DFT results

- Ga3Sn2 (R-3m): DFT-r2SCAN calculated band gap 0.00 eV
- CHF3 (P63), at 8 GPa: r2SCAN+D3(BJ) calculated band gap 11.24 eV
- Mg3Pt2Sn2 (R-3m): rSCAN calculated band gap 0.00 eV
- In7Te (Fm-3m), -0.75% uniaxial strain along [110]: r2SCAN+SOC calculated band gap 0.00 eV
- WNb3S7Te (Pm), +2.4% biaxial strain in the (001) plane: v2-sregTM calculated band gap 0.00 eV
- Ca2LaPt2PdGa3 (Amm2), at 3 GPa: SG4 calculated band gap 0.00 eV
- MnTiSb2 (P-3m1), spins 120° spiral: DFT-r2SCAN calculated band gap 0.00 eV
- ZnHfO3 (I4/mcm): r2SCANh calculated band gap 1.97 eV